Simulation summary

Q: What does PET-OMat-S (machine-learned potential) give for orthorhombic AlGa$_3$Hf$_4$ (Pmm2)?
A: The K$_0$ is 116 GPa.

Q: What does r2SCAN meta-GGA give for hexagonal Ni$_7$Ta (P-6m2)?
A: The K$_0$ is 233 GPa.

Q: What does PET-OMat-S (machine-learned potential) give for GeTa4C4Sn (I-4)?
A: The K$_0$ is 126 GPa.

Task: estimate the DFT (PBEsol) result for tetragonal In$_2$Ni$_3$AgZr$_2$ (P-4m2).
Answer: K$_0$ 146 GPa

Task: estimate the PET-MAD-S 1.6 (machine-learned potential) result for cubic NbSrF$_6$ (Fm-3m).
Answer: K$_0$ 49 GPa

Q: What does PET-OMat-S (machine-learned potential) give for tetragonal Al$_3$CoPt$_2$ (P4/mmm)?
A: The K$_0$ is 180 GPa.

Task: estimate the MACE-MPA-0 (machine-learned potential) result for tetragonal GaPt$_6$Cr (P4/mmm).
Answer: K$_0$ 224 GPa

Q: What does rev-vdW-DF2 give for L12 Pt$_3$Hf?
A: The K$_0$ is 247 GPa.

Task: estimate the HSEsol result for tetragonal MgLiBN$_2$ (I-4m2).
Answer: K$_0$ 90 GPa

Task: estimate the PET-MAD-S 1.6 (machine-learned potential) result for Li2Ge2Te3 (C2/m).
Answer: K$_0$ 22 GPa

Task: estimate the PET-OMat-S (machine-learned potential) result for tetragonal Na$_2$BeGeS$_4$ (I-4).
Answer: K$_0$ 39 GPa

Q: What does SevenNet-0 (machine-learned potential) give for tetragonal SnCe$_2$LaO (P4/mmm)?
A: The K$_0$ is 69 GPa.

Task: estimate the r2SCAN meta-GGA result for rhombohedral TlSbF$_6$ (R-3m) (started as C2/m).
Answer: K$_0$ 24 GPa

Q: What does DFT (PBEsol) give for CsGaCdCl6 (P312)?
A: The K$_0$ is 18 GPa.

Task: estimate the PET-OMat-S (machine-learned potential) result for orthorhombic MnPd$_5$ (Cmmm).
Answer: K$_0$ 147 GPa

Task: estimate the DFT (PBEsol) result for Fe5GaSi2 (I4/mmm).
Answer: K$_0$ 252 GPa

Q: What does PET-MAD-S 1.6 (machine-learned potential) give for trigonal WAlInS$_6$ (P-31c)?
A: The K$_0$ is 84 GPa.

Task: estimate the HISS result for La2Y2In2O (I4/mmm).
Answer: K$_0$ 65 GPa

Q: What does SevenNet-l3i5 (machine-learned potential) give for tetragonal AlW$_4$Ti$_5$ (P4/mmm)?
A: The K$_0$ is 171 GPa.

When Bi (R-3m) is measured, the bulk modulus is 31.6 GPa.
Q: What does DFT-LDA give for simple cubic Bi (Pm-3m)?
A: The K$_0$ is 58 GPa.

Q: What does MACE-MPA-0 (machine-learned potential) give for orthorhombic Al$_2$Co$_5$Ir (Amm2)?
A: The K$_0$ is 174 GPa.

Q: What does DFT-LDA give for SrAl2S4 (I422)?
A: The K$_0$ is 47 GPa.

Task: estimate the PET-OMat-S (machine-learned potential) result for orthorhombic Mo$_2$Nb$_3$HfGe$_4$ (Amm2).
Answer: K$_0$ 173 GPa

Q: What does PET-MAD-S 1.6 (machine-learned potential) give for orthorhombic GaSeS (Pmna)?
A: The K$_0$ is 30 GPa.